DFT results

vanadium aluminum carbide, (11-20)-oriented slab, film thickness ~7 Å, plane indexed on the ordered lattice, Si replacing the outermost Al atoms by r²SCAN => work function 3.78 eV
(110) Ca$_3$Al$_2$Ge$_4$ surface (C2/m), film thickness 3.8 Å by BLYP => electron affinity 2.41 eV
magnesium tetraphosphide (P-1), arsenic-for-phosphorus substitution ($\mathrm{As_{P}}$) (4-fold site), sublattice concentration 1/24 by HSE06 (remark: doubtful: the cell isn't fully relaxed) => substitution energy 0.22 eV
Y$_2$Sc$_3$In$_3$N$_8$ (Cmm2), phosphorus-for-nitrogen substitution ($\mathrm{P_{N}}$) (next to 1 In, 3 Sc and 2 Y), sublattice concentration 1/16 by r²SCAN => lattice constant a 6.759 Å, lattice constant b 9.343 Å, lattice constant c 6.707 Å, mean distance from the doped site to its 6 nearest neighbours 2.513 Å, change in volume per atom 4.066 %
(11-20) Zr$_2$TaMoC$_4$ surface (R3m), film thickness 4.8 Å by HSE06 => computed band gap 0.00 eV
CaMn$_2$Bi$_2$ (P-3m1), neutral manganese monovacancy ($\mathrm{V_{Mn}}$), 30-atom host supercell by HSE06 (remark: doubtful: the moment doesn't fit the electron count, so bands are partly filled on this k-mesh) => computed widest gap near the Fermi level 0.430 eV, computed gap between filled and empty levels 0.000 eV, net spin moment of the cell 4.502 μB, largest spin moment on one atom 4.440 μB
wurtz-stannite copper zinc silicon sulfide by HSE06 => computed widest gap near the Fermi level 2.658 eV, computed gap between filled and empty levels 2.658 eV; vs expt.: optical gap = 3.25 eV (orthorhombic wurtz-stannite, optical band edge)
PbCdSn$_2$Se$_4$ (Pmmm), neutral antisite cadmium on the tin sublattice ($\mathrm{Cd_{Sn}}$), pure-element reservoirs, 32-atom supercell by LDA (remark: doubtful: it includes the strain energy of another functional's geometry) => formation energy 0.16 eV
TaV2Ru (F-43m), neutral V vacancy (next to 4 Ru and 4 V), 32-atom cell, from the pure elements by r2SCAN+SOC => formation energy 4.03 eV
Hf$_4$CuSi (P4/mcc), niobium-for-hafnium substitution ($\mathrm{Nb_{Hf}}$), sublattice concentration 1/16 by HSE06 => density of states within about 0.4 eV of the Fermi level 0.693 states/eV per atom
Ca$_4$Zn$_3$Cd (Fmmm) by r²SCAN => density of states within about 0.4 eV of the Fermi level 0.633 states/eV per atom
(100) YSc$_4$AlN$_6$ surface (C2/m), film thickness 9.5 Å by mTASK (remark: doubtful: the cell's symmetry or starting geometry may have kept it from a lower structure) => computed band gap 1.42 eV
ULa2O6 (P-3m1), (11-20) surface, 5.9 Å film by BLYP => electron affinity 3.74 eV
LaNiCu$_{11}$ (P-1), neutral antisite nickel on the copper sublattice ($\mathrm{Ni_{Cu}}$) (next to 8 Cu and 2 Ni), 26-atom host supercell by r²SCAN => density of states within about 0.4 eV of the Fermi level 0.413 states/eV per atom
Ag8Sn3 (C2/m), Sb substituting for Sn (next to 11 Ag and 1 Sn), 1 in 9 by vdW-DF (remark: doubtful: it includes the strain energy of another functional's geometry) => substitution energy 0.15 eV
FeCo$_4$Si$_3$ (Cmmm) by PBEsol (remark: doubtful) => magnetocrystalline anisotropy (positive for an easy axis) -0.057 meV/atom, magnetocrystalline anisotropy per volume (positive for an easy axis) -0.884 MJ/m³
Fe2B (I4/mcm), Ru substituting for Fe, 1 in 16 by r2SCAN-L (remark: doubtful: it includes the strain energy of another functional's geometry) => substitution energy 0.48 eV
(110) CoPt$_3$ surface (Pmmm), film thickness 8.8 Å by PBEsol => density of states within about 0.2 eV of the Fermi level 1.253 states/eV per atom, spin polarisation near the Fermi level -27.12 %, largest spin moment on one atom 2.063 μB
Cu$_2$InAlS$_3$Se (P1) by r²SCAN => volume 20.5 Å³/atom
In$_2$Al$_4$As$_3$Sb$_3$ (P1), tin-for-arsenic substitution ($\mathrm{Sn_{As}}$) (next to 3 Al and 1 In), sublattice concentration 1/6 by LDA => computed gap between filled and empty levels 0.000 eV
BaRh2In9 (P6/mmm) by HISS => density of states within about 0.4 eV of the Fermi level 0.186 states/eV per atom
Ca$_2$IrPd$_3$Ga$_4$ (P-4m2) by HSEsol => density of states within about 0.4 eV of the Fermi level 0.334 states/eV per atom
(001) HfCrAl$_4$ surface (Pmma), film thickness 13.1 Å by PBEsol => surface energy 1.40 J/m2
(11-20) La$_3$P$_2$S surface (P-3m1), film thickness 8.4 Å by TM => work function 2.76 eV